Simulation summary

BaLuCuTe3 (space group Cmcm, #63) by DFT (PBEsol) → theoretical smallest direct gap 0.700 eV
Ca2PbCl6 (space group P-31m), -1.5% biaxial strain in the (0001) plane by HSE06+D3 → theoretical smallest direct gap 5.147 eV, energy relative to the unstrained cell 2.452 meV/atom, mean in-plane stress, positive in tension -0.800 GPa
C4H7BrINTe2 (space group Cc, #9), -1% uniaxial strain along [001] by DFT (PBEsol) → theoretical smallest direct gap 1.693 eV
KBaBi (space group P-62m) by MN12-SX → theoretical smallest direct gap 0.941 eV, hole mass (harmonic mean over directions) 0.403 m_e
ordered CuInS1.5Te0.5 (space group C2, #5), at 1 GPa by DFT (PBEsol) (remark: doubtful: the gap is so narrow that the bands may be crossed or inverted) → theoretical smallest direct gap 0.077 eV
C10H4Cl2N2S (space group P-1), at 6 GPa by HSE06+D3 → theoretical smallest direct gap 1.788 eV
ordered BeSnP1.5Sb0.5 (space group C2, #5), on the lattice of Be2Sn2P3As by QSGW → theoretical smallest direct gap 1.001 eV
RbZn2Br5 (space group C2, #5) by M05-2X → theoretical smallest direct gap 7.359 eV
TiSn3S6Se2 (space group C2, #5) by hybrid DFT (HSE06) → theoretical smallest direct gap 0.949 eV
BSe (space group R-3m), at 3 GPa by HSE03 → theoretical smallest direct gap 3.662 eV, hole mass (harmonic mean over directions) 0.456 m_e
zinc metasilicate ilmenite, +1.2% uniaxial strain along [0001] by hybrid DFT (HSE06) → theoretical smallest direct gap 5.982 eV, hole mass (harmonic mean over directions) 1.927 m_e, energy relative to the unstrained cell 1.064 meV/atom, uniaxial stress, positive in tension 3.430 GPa
ordered Cs0.5Rb0.5Br0.5I0.5 (space group P4/mmm, #123) by B3PW91 → theoretical smallest direct gap 5.445 eV
In4Ga2Se5S (space group P3m1, #156), -2.4% uniaxial strain along [1-100] by TASK → theoretical smallest direct gap 1.815 eV
Pb3CdS4 (space group P-43m, #215) by DFT (PBEsol) → theoretical smallest direct gap 1.204 eV
ordered PbSe0.75Te0.25, 2D sheet by GW (G0W0 from r2SCAN) → theoretical smallest direct gap 1.986 eV
B3 zinc oxide, +1.12% shear strain between [110] and [001] by DD-RSH-CAM → theoretical smallest direct gap 3.201 eV, median energy of the optical transitions 10.29 eV [expt.: unstrained ZnO (zinc blende, F-43m): band gap = 3.27 eV]